| Compound | Symmetry | Case | Theory | Remark | Result |
|---|---|---|---|---|---|
| w-AlN | - | (Vac_N–Mg_Al) defect complex, ground-state configuration in each charge state | hybrid DFT (HSE06) | not checked against measurements | E(+/0) - E_VBM 1.42 eV; linear pressure coefficient of ε(+1/0) − E_VBM -25 meV/GPa; pressure dependence of the (+1/0) level depth below E_C, d(E_C − E_T)/dP 69 meV/GPa |
| anatase-phase TiO₂ with 2 Gd substituted for Ti and 1 O atom removed in a cell of 12 formula units | - | most stable of the configurations tested, unstressed, P1 space group, axes in the ideal anatase setting with a ≤ b | DFT (LDA) | the same calculation in r2SCAN+rVV10 missed its lab check; the anatase cell is partly reconstructed | a-axis soft-mode frequency 530 1/cm; soft-mode frequency ω_s in the b direction 502 1/cm; frequency of the soft mode polarized along c 360 1/cm; fractional soft-mode contribution to ε_ion along a 0.11; soft-mode fraction of the ionic dielectric constant along b 0.08; fraction of the c-axis ionic permittivity due to the soft mode 0.12 |
| gaseous FeO | - | name: iron monoxide | binary-encounter-Bethe (BEB) theory on Hartree-Fock orbitals with an ωB97M-V threshold | not checked against measurements; its ionization threshold is unsure; Hartree-Fock's electronic state may differ from DFT's | maximum total electron ionization cross section σ_max 4.59 Å²; incident electron energy at maximum ionization cross section 89 eV |
| oxygen vacancy (V_O) in the vicinity of the HfSiO₄/Si(001) interface | - | HfSiO₄/Si(001) interface 1 (upper Si face), 0.4 Å into the a-HfSiO₄, site coordinated by 1 Hf and 1 Si | hybrid DFT (HSE06) | one site in one model; one charge is only metastable; this method missed its lab check | thermodynamic transition level ε(+1/0) relative to the Si valence band maximum -0.04 eV; E_C − E_t (+1/0, Si) 1.16 eV; +1/0 CTL referenced to the VBM of amorphous HfSiO₄ 2.73 eV; depth of the (+1/0) defect level below the conduction band edge of amorphous HfSiO₄ 3.17 eV |
| Al_Sc substitutional defect at the coincidence-site interface of Al₃Sc(111) and TiN(111), the latter Ti-terminated | - | 1:4 surface-cell coincidence at 0° rotation, TiN strained by -3.4% and -3.4%, one antisite atom per 0.87 nm² | DFT (r2SCAN) | not checked against measurements; an idealized interface, with no sites tried inside the TiN; the conductor would break within itself first | free-surface segregation energy from a substitutional site in bulk Al3Sc (negative if bound) (antisite atom on the TiN fracture surface) -0.08 eV |
| an extra Pb atom in amorphous Pd78Cu6Si16 | - | relaxed from the largest voids, mean over sites | PBEsol on r²SCAN geometries | the same calculation in r2SCAN missed its lab check; a learned potential made the glass; single hops understate the barrier to diffusion | single-hop diffusion barrier, easiest hop 1.26 eV |
| α-quartz SiO₂ | P3₂21 | Cuᵢ defect, spin-polarized, total moment 1 μB at charge state +2 and 0 μB at charge state +1, not the lowest-energy structure but a metastable one at charge state +1 | DD-r²SCAN | other motions may carry the capture; one vibration describes it poorly; such barriers missed their lab check, and real ones can be far lower | Marcus barrier for hole capture in charge state +1 0.70 eV |
| free-standing (1̄11) slab of monoclinic (P21/c) ZrO₂ with 5 cation layers | - | 1 O replaced by 2 F apiece on each surface per 44 Å² cell | r²SCAN+rVV10 | not checked against measurements | Δd_1,2/d_bulk (cation layers counted from the surface, average of both surfaces) -0.6 %; Δd_2,3/d_bulk (cation layers counted from the surface, average of both surfaces) 0.0 % |
| amorphous Si3N4 with 4.3 NH2 and 4.3 NH per nm² | - | inhibitor layer of butanoic acid (bound by nPrCOOH + NH2* → C4H7O2* + NH3), 1.16 nm² cell, 0.9 molecules per nm² | r²SCAN+rVV10 | one patch of a glass that a learned potential made; the slab has a lower form | slab E_HOMO (vacuum level = 0) -4.57 eV; conduction-band edge of the slab with respect to the vacuum level -0.67 eV |
| w-GaN:Er with Er at 16.7% of cation sites | - | zero stress, one Ga₄₀Er₈N₄₈ special quasirandom structure (SQS), single-domain | DFT (LDA) | not checked against measurements | 33 component of the piezoelectric stress tensor e 1.34 C/m2; 31 component of the piezoelectric stress tensor e -0.57 C/m2; 15 component of the piezoelectric stress tensor e -0.33 C/m2; effective e31 of a clamped film -1.12 C/m2 |
| single oxygen vacancy with 2 extra H near the amorphous SiO₂/amorphous InGaZnO₄ heterointerface (model 2) | - | 1.3 Å into the a-InGaZnO₄ from interface 2 | hybrid DFT (HSE06) | one site in one model; a lower structure may be missing; not checked against measurements | binding energy, positive = bound, referenced to 2 separate H interstitial atoms 5.0 Å into the amorphous InGaZnO₄, at E_F = E_C(a-InGaZnO₄) 0.49 eV |
| gas-phase reaction TeMeCl → TeCl + Me | - | - | r²SCAN-D4//PBE0-D3(BJ) | spin-orbit coupling is treated only roughly | DH_298 (bond dissociation enthalpy) 201.6 kJ mol⁻¹ |
| InGaZnO4 | P2/m | Zn on Ga's site next to Zn on Ga's site, Ga and Zn ordered in rows, charge 0, spin 1, about C2h symmetry, nucleus: Ga with 5 O at 1.86 to 2.20 Å, 3.8 Å from the atom with the most spin, mean of 4 alike | PBEsol on HSE06 geometries | a mean over unlike nuclei or directions; not a gapped ground state in this method | ⁶⁹Ga quadrupole coupling constant 12.0 MHz; atomic spin population (Voronoi partitioning) 0.000 electrons |
| amorphous WO3 with 4.1 OH per nm² (a model of tungsten's native oxide) | - | reaction O-H* + Ru(dmpd)2 → O-Ru(dmpd)* + Hdmpd (Ru(dmpd)2 = bis(2,4-dimethylpentadienyl)ruthenium), 1.46 nm² cell | optB88-vdW//r²SCAN+rVV10 | r2SCAN+rVV10 missed its lab check on barriers; a lower path may exist; one patch of a glass that a learned potential made; the saddle may be that of another motion | activation energy E_a referenced to the adsorbed state 0.37 eV; E_TS relative to the separated reactants -0.98 eV |
| aqueous cleavage of the Si-O bond of Si(OH)-O at a corner of the cage Si4O6, whose other corners bear H (a cluster model of SiO2) by water | - | microsolvated by 3 additional waters, in pure water, associative channel | ωB97M-V/C-PCM//B3LYP-D4 | this method missed its lab check; in ωB97M-V/SMD it lies below a neighboring minimum, so is no barrier from that side | ΔG of TS2 vs. separated reactants (H transfer, 25 °C) 47.3 kJ mol⁻¹ |
| reaction Ru(tmm)(CO)* → Ru(tmm)* + CO* on Al-terminated RuAl(100) | - | tmm: trimethylenemethane | r²SCAN+rVV10//rev-vdW-DF2 | this method puts whole depositions too far uphill | ΔE_r (each adsorbed species calculated separately) 1.55 eV |
| SiBrCH₃* → SiCH₃* + Br* on C49 TiSi₂(021) (Si-terminated, a < c < b setting) | - | - | RPBE//rev-vdW-DF2 | not checked against measurements | ΔE_r (each adsorbed species calculated separately) -0.57 eV |
| anatase-phase TiO₂ with 1 Sr substituted for Ti and 1 O atom removed in a cell of 12 formula units | - | lowest-energy arrangement identified, zero stress, space group P1, ideal anatase setting with a ≤ b, monodomain, clamped (constant-strain) response at 0 K | DFT-PBEsol | the same calculation in r2SCAN+rVV10 missed its lab check; the anatase cell is partly reconstructed | b-axis relative permittivity between −1 and +1 MV/cm 44.4; P_ind along b (E = 1 MV/cm, stiffer sense) 3.74 μC/cm2; energy stored per unit volume in a 1 MV/cm field along the stiffer of the ±b directions 1.85 J/cm³; induced polarisation along the b axis at 1 MV/cm (softer polarity) 3.94 μC/cm2; charged energy density for a b-axis field of 1 MV/cm with the dielectrically softer polarity 1.97 J/cm³ |
| non-crystalline In-Ga oxide of metal composition In:Ga = 3:1 | - | In atom (bonded to 5 O and 1 H; to 5 O without the defect; 2.18 Å from the defect) at interstitial H (charge -1; as H on metal; nearest metals In at 1.8 Å, In at 2.2 Å, In at 2.5 Å, In at 3.0 Å and In at 3.1 Å) | DFT (r2SCAN) | not checked against measurements; a learned potential made the glass; usually not the lowest form at this charge; without the cell's charged background, about 0.2 eV higher per unit of positive charge; with the core hole its sign may differ | initial-state indium 1s core-electron binding energy minus its mean value in the film without defects -0.35 eV; initial-state contribution to the In 1s binding energy shift, referenced to the same atom with no defect present -0.04 eV |
| BN | P6₃mc | (0001) I2 intrinsic stacking fault | HSE06 on r²SCAN geometries | - | −eΔφ across the fault, going toward the cation face (φ = electrostatic potential) -0.082 eV |
| gas-phase reaction cyclo[CH(SiI3)CHCHCHCH] → cyclo[CHCHCHCHCHI] + SiI2 | - | - | transition-state theory on ωB97M-V//PBE0-D3(BJ) with Lindemann falloff | this method missed its lab check on main-group rates; the saddle lies below the separated products | log10(k_uni/s⁻¹) at 300 °C, 100 Pa N₂ buffer gas -11.1 |
| dissociation of adsorbed CHNH₂ into adsorbed CNH₂ and H on Ir(111) | - | - | harmonic transition-state theory on optB88-vdW//rev-vdW-DF2 | the same calculation in rev-vdW-DF2 missed its lab check on barriers | log10 of the forward rate constant in s⁻¹ at 200 °C 5.7; log10 of the forward rate constant in s⁻¹ at 300 °C 7.2; log10 of the forward rate constant in s⁻¹ at 400 °C 8.3; base-10 logarithm of the per-site reverse rate constant in s⁻¹ at 300 °C and unit coverages 2.4 |
| amorphous InGaZnO_x (In/Ga/Zn molar ratio 2/1/2) | - | O atom (neighbours Ga at 1.87 Å (which has 4 O), Zn at 1.94 Å (4 O), Zn at 2.06 Å (4 O), Zn at 2.09 Å (4 O)), defect-free, quenched sample 4, rearranged to a lower-energy structure, broadened by 1 eV, energy axis aligned to the experimental ZnO peak | r²SCAN with a full core hole | such values missed their lab check; a learned potential made the glass | O K-edge absorption onset at a cross section of 0.25 Mb 532.73 eV; spectral centroid E_c of the oxygen K-edge absorption in the range 528 to 548 eV 538.50 eV; location of the 1st of 2 maxima in the O K-edge absorption cross-section 535.2 eV; O K-edge absorption peak energy (2nd of 2 peaks) 542.2 eV |
| vacant O site near the boundary between non-crystalline HfO₂ and non-crystalline InGaZnO₄ | - | distance to interface 1 = 1.4 Å, in a-InGaZnO₄, nearest neighbors 1 × Ga, 2 × Zn | HISS | one site in one model; includes a wider rearrangement of the stack; the carrier is trapped on other atoms nearby; not converged with the cell's size; a lower structure may be missing; the same calculation in HSE06 missed its lab check | U_eff (q = +1) -0.83 eV |